Simulation summary

Q: What does PBEsol on r2SCAN geometries give for iron at a substitutional copper site at the extrinsic stacking fault on the (111) plane in Cu (space group #225) (remark: not checked against measurements)?
A: The ΔE_seg (site adjacent to the fault plane, nearest position, negative = segregation favored) is 0.004 eV.

Task: estimate the HSE06-D3(BJ)//r2SCAN+rVV10 result for the reaction C3H9OSi* + H2O → C3H10OSi + OH* at a full inhibitor layer of methoxytrimethylsilane (bound by SiMe3(OMe) + H* → SiC3H9* + CH4O; 2.5 per nm²) on non-crystalline HfO2 with 6.7 surface OH groups per square nanometer (lateral cell area: 1.19 nm²) (remark: r2SCAN+rVV10 missed its lab check on layers' densities and losses; one patch of a glass that a learned potential made).
Answer: activation barrier from the adsorbed state 1.08 eV, TS energy relative to separated reactants 0.20 eV, ΔE, separated reactants → adsorbed products -0.12 eV, reaction energy to the fully separated products, referenced to the separated reactants 0.62 eV and gaseous product desorption energy 0.74 eV

Task: estimate the HSE06 on r2SCAN geometries result for an O atom (bonded to 3 In and 1 Zn at 2.06 to 2.29 Å) in a-In–Ga–Zn–O with cation ratio In:Ga:Zn = 2:1:1 (defect-free quenched configuration #5) (remark: such values missed their lab check; a learned potential made the glass; the sign means little, as η is near 1).
Answer: nuclear quadrupole coupling constant C_Q of ¹⁷O 3.17 MHz

Q: What does rev-vdW-DF2 give for Ni(PF3)4 adsorbed on the Si-precovered (13.0 nm⁻²), Ni/Si-terminated (111) surface of NiSi (simulation cell of 1.54 nm² in the surface plane) (remark: this method missed its lab check on clean surfaces; the search may have missed a lower arrangement of the layer)?
A: The E_ads (negative if bound) is -0.56 eV and the shift in adsorption energy vs. the clean surface (positive if weaker) is -0.03 eV.

Task: estimate the transition-state theory on optB88-vdW//r2SCAN+rVV10 result for the reaction Hf(NMe2)4 → Hf(NMe2)3* + NMe2* (Hf(NMe2)4 = tetrakis(dimethylamido)hafnium) at a full inhibitor layer of 1,3-dimethylimidazol-2-ylidene (bound by IMe → C5H7N2* + ½ H2; 3.4 per nm²), less one molecule per cell, on clean W(110) (1.48 nm² surface unit cell, gas-phase pressure of 10 Pa) (remark: not checked against measurements; with estimated vibrations).
Answer: log10 of the surface reaction rate constant relative to the adsorbed state, k in s⁻¹, T = 250 °C -12.1

Task: estimate the DD-PBE0 on HSE06 geometries result for an Al dopant on a Si site neighboring a N dopant on an O site in alpha-quartz SiO2 (charge 0, spin 1, about C1 symmetry, nucleus: Al with 3 O at 1.69 to 1.70 Å and 1 N at 1.93 Å, part of the defect, 1.93 Å from the atom with the most spin).
Answer: ²⁷Al nuclear quadrupole coupling constant (NQCC) 17.0 MHz and Voronoi atomic spin population ρ -0.003 electrons

Task: estimate the r2SCAN ΔSCF on HSE06 geometries result for an O atom (bonded to 2 Si at 1.62 to 1.64 Å with an angle of 138°; 2.7 Å from the defect's centre; 0.5 Å into the Si from the interface) at interstitial H (charge +1; 2.5 Å into the Si from the interface) in a stack of Si(001) with an overlayer of SiO2 (model 2) (remark: atoms' shifts narrowly missed their lab check; one small model of the interface; includes this model's interface dipole).
Answer: O 1s BE shift (reference: mean peak position inside the amorphous SiO2, defect absent) -0.65 eV

Task: estimate the ωB97X-D3(BJ) result for gaseous MnO3⁺ (triplet, rearranged, cation of: manganese trioxide).
Answer: q_Hirshfeld(Mn) 0.91 e, minimum Hirshfeld atomic charge q(O) -0.14 e, highest net charge on an individual oxygen atom from Hirshfeld population analysis 0.12 e, net Hirshfeld spin population at the Mn site 3.45, lowest Hirshfeld spin population on a single O atom -0.71 and maximum Hirshfeld atomic spin population for O -0.02

Q: What does HSE06 on r2SCAN+rVV10 geometries give for zb-GaN:Zn,Ti with Zn on 25% and Ti on 25% of cation sites (stress-free, Ga24Zn12Ti12N48 SQS supercell, one configuration) (remark: not checked against measurements)?
A: The energy relative to the wurtzite-type (B4) structure is 29.4 meV per formula unit.

Task: estimate the DFT-LDA result for perovskite SrTiO3 with 1 Y for Ti and 1 Ta for Ti in 4 formula units (lowest arrangement found, stress-free, space group P1, pseudocubic axes a ≤ b ≤ c) (remark: not checked against measurements).
Answer: length of lattice vector a 3.967 Å, unit-cell edge length b 3.969 Å, cell parameter along the c axis 3.984 Å, formula unit volume Vfu 62.73 Å³, average cation–anion–cation bond angle between linked octahedra 159.7 ° and maximum deviation of the cell angles from 90° 0.3 °

Task: estimate the ωB97X-D3(BJ) result for gaseous WClBr4 (name: tetrabromochlorotungsten).
Answer: distance between W and Cl 2.211 Å, minimum center–ligand bond length r(W–Br) 2.386 Å, max. central atom-ligand distance d(W-Br) 2.438 Å, narrowest Br–W–Br angle 88 °, maximum Br-W-Br angle 174 ° and smallest angle between W–Br and W–Cl bonds at the same W atom 93 °

Task: estimate the r2SCAN+rVV10 on r2SCAN geometries result for one Mo interstitial in FSG (SiOF) with 7% F (charge state q = +1, electron chemical potential at midgap, average over the cells' most stable sites) (remark: not checked against measurements; the glass is a bond-switching model).
Answer: solution energy with bulk molybdenum as the reference state 4.22 eV and solution energy with a gas-phase Mo atom as reference -1.77 eV

Q: What does HSE06 on r2SCAN geometries give for an O atom (bonded to 1 Ga and 2 Zn at 1.83 to 1.96 Å) in a-In–Ga–Zn–O with cation ratio In:Ga:Zn = 1:3:2 (defect-free quenched configuration #2) (remark: such values missed their lab check; a learned potential made the glass)?
A: The nuclear quadrupole coupling constant C_Q of ¹⁷O is 5.23 MHz.

Q: What does HSE06 hybrid DFT give for an ordinary bond between two As atoms in the near-interface region of Al2O3 on (001)-oriented, As-terminated In0.5Ga0.5As (1.2 Å into the In0.5Ga0.5As from interface 2, the lower As-terminated (001) face of In0.5Ga0.5As against Al2O3, total charge +1, reaction: among the atoms of As-H-As, a step that breaks As-As and As-H and forms As-As and O-H) (remark: one path at one site in one model; not checked against measurements)?
A: The reaction energy ΔEr (EFS − EIS) is 1.08 eV.

Q: What does RPBE ΔSCF on r2SCAN+rVV10 geometries give for a C atom (bonded to H and 2 C, and to Ru and Al of the surface; one of 2 alike) of intact adsorbed (benzene)(1,3-cyclohexadiene)ruthenium on clean (110) surface of RuAl (surface concentration Γ = 1.00 nm⁻²) (remark: its lab check passed, but had no case like this; partly dissociated, with a bond stretched by over 18%; at best metastable, as a reacted form is lower)?
A: The C 1s binding energy (referenced to the Fermi level, calibrated to one measured line) is 284.40 eV.

Task: estimate the r2SCAN+rVV10 result for neodymium substituted for lithium at the 180° domain wall on the (11-20) plane of LiNbO3 (space group R3c) (Y domain wall, defect in charge state +2 at fractional (0.25, 0.25, 0.25) of the non-polar rhombohedral parent cell, 82 Å² of wall area per defect).
Answer: smallest Nd bond length, most stable domain-wall configuration 2.22 Å, AIM charge of Nd (Bader partitioning) at its optimal site at the domain wall 2.17 e, minimum Nd bond length in the lower-energy domain 2.22 Å and QTAIM (Bader) net charge of Nd in its favored domain 2.16 e